Computed values

KInBiH (P3m1) by r2SCAN => Hill shear modulus 13.37 GPa, Hill-averaged Young's modulus 32.96 GPa, stiffness matrix element C11 57.09 GPa, stiffness matrix element C12 18.65 GPa, stiffness matrix element C13 10.16 GPa
Ba3SrGe2O6 (P-3m1), +2% biaxial strain in the (10-10) plane by PBEsol => cell volume per atom 18.6 Å³/atom
Ru-Co-Al compound Ru$_2$CoAl$_2$ (I4/mmm) by PET-OMat-S (machine-learned potential) (remark: without LO-TO splitting) => ω$_{max}$(Γ) 377 1/cm
hafnium tantalum niobium nitride (HfTaNbN$_3$) (P3m1) by PBEsol => cell volume per atom 10.8 Å³/atom
In$_2$Al$_5$P$_5$Sb$_2$ (R3m) by PBEsol => formation energy -0.28 eV/atom
Ga2TeS (P4/mmm) by r2SCAN => a-axis lattice constant 3.944 Å, c-axis length 5.590 Å, density 5.711 g/cm³, mean nearest-neighbor separation 2.789 Å, minimum distance from S to its nearest neighbors 2.789 Å, maximum distance from S to its first-shell neighbors 2.795 Å
calcium yttrium selenide (CaYSe$_2$) (P4/mmm) by PBEsol => softest optical mode frequency at q = 0 (negative if unstable) 84.15 1/cm
zirconium tin sulfide (Zr$_4$SnS$_{10}$) (C2/m) by r²SCAN+D3(BJ) => reciprocal of the direction-averaged inverse hole effective mass 0.877 m_0
AgWP$_2$S$_6$ (P2/c) by r²SCAN+rVV10 => mean distance between the tungsten site and the 6 closest atoms 2.455 Å
Pb3Sn2MgS6 (C2/m) by PBEsol => Hill shear modulus 29.27 GPa, Hill-averaged Young's modulus 75.33 GPa, Poisson's ratio ν$_H$ in the Hill approximation 0.287, longitudinal acoustic velocity (polycrystalline average) 3.953 km/s, shear sound speed (polycrystalline) 2.161 km/s, Debye temperature from elastic constants 249.6 K
Li2ZnGeS4 (I-42m) by HSE06 => a-axis lattice constant 5.286 Å, c-axis length 11.32 Å, density 2.941 g/cm³, mean nearest-neighbor separation 2.284 Å [experimental value: Li2ZnGeS4 (α, orthorhombic): density = 2.922 g/cm³ (calculated from X-ray cell)]
PdSBr (C2/m) by rev-vdW-DF2 => computed lowest direct bandgap 0.869 eV
scandium titanium nitride (Sc$_3$Ti$_5$N$_8$) (R$\bar{3}$m) by N12 => electronic density of states near the Fermi level (within about 0.4 eV) 0.382 states/eV per atom
magnesium cadmium telluride (MgCd$_6$Te$_7$) (R3m) by PBEsol => cell volume per atom 34.1 Å³/atom
GeH4 (Cmcm) by r²SCAN+rVV10 => density 3.019 g/cm³, mean nearest-neighbor separation 1.063 Å, a-axis lattice constant 3.912 Å, lattice constant b 10.28 Å, c-axis length 4.195 Å
lanthanum copper aluminum germanide (LaCuAl$_4$Ge$_2$) (R$\bar{3}$m) by r2SCAN => electronic density of states near the Fermi level (within about 0.2 eV) 0.178 states/eV per atom, Hill shear modulus 59.35 GPa, Hill-averaged Young's modulus 144.9 GPa, stiffness matrix element C11 171.5 GPa, stiffness matrix element C12 44.36 GPa, stiffness matrix element C13 44.58 GPa
La3Ta2N5O2 (I4/mmm) by SCAN => computed lowest direct bandgap 0.830 eV
indium copper oxide (InCuO) (R$\bar{3}$m) by MACE-MPA-0 (machine-learned potential) (remark: doubtful: it relaxed to a cell whose proportions differ from the given one's by over 8%) => formation energy -0.48 eV/atom
Sm-Cu-In compound Sm$_2$Cu$_2$In (Cmmm), keeping the Sm$_2$Ni$_2$In lattice by SOGGA11 => electronic density of states near the Fermi level (within about 0.2 eV) 3.112 states/eV per atom, spin polarization near the Fermi level 82.54 %, largest single-site spin moment (m$_{max}$) 5.383 μ_B
Hg$_3$SSe$_2$ (P3m1) by HSE12 => computed lowest direct bandgap 0.185 eV
D03-ordered Fe$_3$Al, -2.4% uniaxial strain parallel to [111] by PBEsol+SOC => electronic density of states near the Fermi level (within about 0.2 eV) 0.914 states/eV per atom, largest single-site spin moment (m$_{max}$) 2.270 μ_B, max. abs. orbital moment on a single atom 0.055 μ_B [experimental value: unstrained Fe3Al (Fm-3m): ordered moment = 2.14 μB (for Fe, Fe I site)]
cesium oxide (Cs$_2$O), ultrathin sheet by r2SCAN => VBM depth below vacuum 1.67 eV
cubic ZrO2 (Fm-3m) by WC (remark: doubtful: it includes the strain energy of another functional's geometry) => relative total energy (Pca21 phase taken as zero) 29.32 meV per atom
hafnium aluminum germanide (HfAlGe) (Cmcm), ε$_{biax}$ = -0.75% in the (001) plane by PBEsol => cell volume per atom 17.4 Å³/atom
TiPt$_3$S$_3$Te$_4$Se (Cm), ε$_{biax}$ = +2.4% in the (100) plane by LDA => electronic density of states near the Fermi level (within about 0.4 eV) 0.354 states/eV per atom
ruthenium germanide (Ru$_3$Ge) (Pm$\bar{3}$m) by PBEsol => incompressibility 274 GPa
rock-salt LaP by LDA (remark: without LO-TO splitting) => ω$_{max}$(Γ) 171 1/cm
Zr-Rh-Au compound ZrRhAu (I4mm) by vdW-DF-cx => electronic density of states near the Fermi level (within about 0.2 eV) 0.642 states/eV per atom, average electron speed at the Fermi level 2.961 10⁵ m/s
AlB$_2$N$_3$ (P6$_3$/m) by GW (G0W0 from r²SCAN) => computed lowest direct bandgap 4.625 eV
CuAgCdGeSe2Te2 (P1) by PET-MAD-S 1.6 (machine-learned potential) => softest optical mode frequency at q = 0 (negative if unstable) 37.58 1/cm
KRbCd2Ir2Cl12 (C2), +1% uniaxial strain along [100] by r2SCAN (remark: doubtful) => CBM effective mass 4.57 m_0
Ta-Au compound TaAu$_2$ (Immm) by BEEF-vdW => cell volume per atom 17.8 Å³/atom